Simulation summary

| Compound | System | Method | Remark | Result |
|---|---|---|---|---|
| the gas-phase reaction SnH3(NEtMe) → SnH2 + HNEtMe | - | PBE0-D3(BJ) | not checked against measurements | reaction enthalpy at 298 K 65.6 kJ/mol; reaction entropy at 298 K and 1 bar 156 J/(mol K) |
| gas-phase reaction HfCpCl3 + SiF(OSiH3)3 → HfCl3F + Si(OSiH3)3(cyclo[CHCHCHCHCH]) | second reactant: a molecular model of a fluoride; surface modeled: silica | PBE0-D3(BJ)//ωB97X-D3(BJ) | not checked against measurements | reaction enthalpy at 298 K 111.8 kJ/mol |
| oxidative addition reaction CuCl + H2O → CuH(OH)Cl in the gas phase | - | ωB97M-V//ωB97X-D3(BJ) | this method missed its lab check on transition metals' reaction enthalpies; a species has a lower, rearranged form; a species is a high-lying triplet, not what would really form | reaction enthalpy at 298 K 257.8 kJ/mol; Gibbs energy of reaction at 100 °C and 1 bar 294.5 kJ/mol; Gibbs energy of reaction at 200 °C and 1 bar 304.4 kJ/mol; Gibbs energy of reaction at 300 °C and 1 bar 313.9 kJ/mol; Gibbs energy of reaction at 400 °C and 1 bar 323.3 kJ/mol |
| abstraction SiH(CH3)3(g) + O(g) → Si(CH3)3(g) + OH(g) | - | PBE0-D3(BJ)//ωB97X-D3(BJ) | - | reaction enthalpy at 298 K -47.9 kJ/mol |
| gas-phase reaction SiF3CH3 → CH3 + SiF3 | - | rev-vdW-DF2//PBE0-D3(BJ) | - | reaction enthalpy at 298 K 404.0 kJ/mol |
| gas-phase reaction TeH(NCO) → Te + HNCO | - | ωB97M(2)//PBE0-D3(BJ) | not checked against measurements; spin-orbit coupling is treated only roughly | reaction enthalpy at 298 K 53.2 kJ/mol |
| gas-phase reaction Al(C2H5)2F → Al(C2H5)(CH2)F + CH3 | - | RPBE//PBE0-D3(BJ) | not checked against measurements | reaction enthalpy at 298 K 311.4 kJ/mol |
| gas-phase reaction MoOF4 + HOSiH2OSiH2OH → Mo(OSiH2OSiH2OH)(OH)F4 | second reactant: a molecular model of a pair of neighbouring silanols; surface modeled: silica | PW6B95-D3(BJ)//ωB97X-D3(BJ) | not checked against measurements | reaction enthalpy at 298 K -7.6 kJ/mol |
| bimolecular gas-phase abstraction step SiCl3 + Al(CH3)2Cl → SiCl4 + Al(CH3)2 | - | ωB97M-V//ωB97X-D3(BJ) | - | reaction enthalpy at 298 K 59.5 kJ/mol; Gibbs energy of reaction at 100 °C and 1 bar 69.4 kJ/mol; Gibbs energy of reaction at 200 °C and 1 bar 71.8 kJ/mol; Gibbs energy of reaction at 300 °C and 1 bar 74.3 kJ/mol; Gibbs energy of reaction at 400 °C and 1 bar 76.6 kJ/mol |
| gas-phase reaction Mo(PhMe)2 → Mo(PhMe) + PhMe | - | optB88-vdW//PBE0-D3(BJ) | not checked against measurements | reaction enthalpy at 298 K 348.4 kJ/mol |
| the gas-phase reaction AlH2(iBu) → AlH + isobutane | - | ωB97M-V//PBE0-D3(BJ) | not checked against measurements | reaction enthalpy at 298 K 102.1 kJ/mol; Gibbs energy of reaction at 298 K and 1 bar 65 kJ/mol; Gibbs energy of reaction at 500 K and 1 bar 39 kJ/mol; Gibbs energy of reaction at 700 K and 1 bar 14 kJ/mol |
| metathesis reaction ScCl3 + Al(CH3)3 → Sc(CH3)Cl2 + Al(CH3)2Cl in the gas phase | - | r2SCAN-D4//ωB97X-D3(BJ) | not checked against measurements | reaction enthalpy at 298 K 46.4 kJ/mol |